Calculated properties

Compound; Symmetry; System; Method; Remark; Result
fergusonite yttrium orthoniobate; C2/c, #15; neutral V_{Nb}, Nb-rich; DFT-r2SCAN; ends as O on Nb's site beside a vacancy of O; formation energy 14.2 eV
EuCd2P2; P-3m1, #164; Cd and Eu on each other's sites, charge: 0; DFT-r2SCAN; -; energy to exchange two nearby atoms 2.24 eV
VSbO5; C2/c, #15; (110) face, top layer O (out of VO), then V (out of VO) and O; DFT-r2SCAN; -; "filled surface states above valence top 0.75 eV; tensile surface stress averaged over directions 0.2 N/m"
K3Na2SnP3; Cmce; C on P's site, site 8f at 0 0.2 0.41; DFT-HSE06; -; "transition level above valence band (+2/+1) 0.09 eV; transition level below conduction band (+2/+1) 1.74 eV; transition level above valence band (+1/0) 0.43 eV; transition level below conduction band (+1/0) 1.39 eV; transition level above valence band (0/-1) 1.24 eV; transition level below conduction band (0/-1) 0.58 eV"
Ca2Ta2O7; C2/m; O vacancy, site 4i at 0.43 0 0.71; r²SCAN with HSE06 band edges; -; emission width at 300 K (electron capture at charge +2) 0.77 eV
Ti2Ni2GaSb; I-42d, #122; (112) face, top layer GaSb, then 2 Ni, from the bulk band edges; DFT-HSE06; -; electron affinity 4.3 eV
ordered Ge0.25Si0.75; P-4m2, #115; Ga_{Ge}; r²SCAN with HSE06 band edges; -; "transition level above valence band (0/-1) 0.03 eV; transition level below conduction band (0/-1) 0.90 eV"
ordered Sb2Se1.5S1.5; Pmc2_1, #26; S and Se on each other's sites, charge: 0; r²SCAN+rVV10; -; energy to exchange two nearby atoms -0.01 eV
MgZrN2; R-3m, #166; Zr_{i}, optimal growth conditions for forming the defect; r²SCAN with HSE06 band edges; further charges may be stable; formation energy with Fermi level in mid gap 2.21 eV
ordered Sr0.8Ca0.2O; I4/m, #87; V_{O}, 2b site (0, 0, 0.5), under growth conditions most favorable to the defect; r²SCAN with HSE06 band edges; further charges may be stable; "formation energy with Fermi level at valence band top (charge +2) -5.50 eV; formation energy with Fermi level at valence band top (charge +1) -3.06 eV; formation energy with Fermi level at valence band top (charge 0) 0.95 eV"
α-aluminum(III) oxide; -; (Hf_{Al}–Zn_{Al}) defect complex; PBE0; Hf_Al–Zn_Al(-2) is lower with its parts further apart; transition level above valence band (-1/-2) 8.08 eV
RhSbP; P21/c; Sb vacancy; r²SCAN with HSE06 band edges; further charges may be stable; unpaired electrons (charge 0) 1
SmCuSi; P6_3/mmc, #194; (10-12) face, top layer CuSi, then 2 Sm; DFT-r2SCAN; -; tensile surface stress averaged over directions 0.6 N/m
MoZn7; Fm-3m, #225; (111) face, top layer 4 Zn, then MoZn3 and, on the other side, top layer MoZn3, then 4 Zn; DFT-r2SCAN; -; "mean surface energy 1.21 J/m²; mean tensile surface stress averaged over directions 2.8 N/m"
Rh2TeO6; P4_2/mnm, #136; (100) face, top layer 3 O, then Rh2Te; DFT-r2SCAN; -; tensile surface stress averaged over directions 1.7 N/m
La2CrN4; Pnma; (100) surface, ending in La over 2 N, N, Cr and LaN, from the bulk band edges; DFT-HSE06; -; ionization potential 4.6 eV
Sc2(CN2)3 (scandium carbodiimide); R-3c, #167; S_{N}; r²SCAN with HSE06 band edges; -; "unpaired electrons (charge +1) 0.00; unpaired electrons (charge -1) 0.00; unpaired electrons (charge -2) 1; unpaired electrons (charge -3) 0.00"
Pd5AlI2; I4/mmm, #139; (001) face, top layer I, then 2 Pd; r²SCAN+rVV10; -; surface energy 0.2 J/m²
C15H10CdO6; P2/c, #13; N_{O}, 4g site at (0.07, 0.16, 0.97); DFT-HSE06; -; "transition level above valence band (0/-1) 1.78 eV; transition level below conduction band (0/-1) 1.53 eV"
Ca2BiO2(AsO4); Cmc2_1, #36; self-trapped electron; DFT-r2SCAN; -; "trapping energy 0.82 eV; level below conduction band 2.77 eV; distortion energy 1.95 eV; hopping barrier 0.74 eV"
3R-tungsten(IV) sulfide; -; (0001) face, top layer S, then W, from the bulk band edges; r²SCAN+rVV10; -; electron affinity 4.0 eV
β-Ga2O3; C2/m; Si on Ga's site next to interstitial H; PBE0; -; transition level above valence band (+2/0) 4.38 eV
Sr2VO(AsO4)2; Cc, #9; (10-1) face, top layer 2 O, then 2 O and Sr2VOAs2, from the bulk band edges; DFT-HSE06; -; electron affinity 3.6 eV
Ba2Sb2O2Se3; C2/m, #12; (31-1) face, top layer O, then Se; r²SCAN+rVV10; -; tensile surface stress averaged over directions 0.2 N/m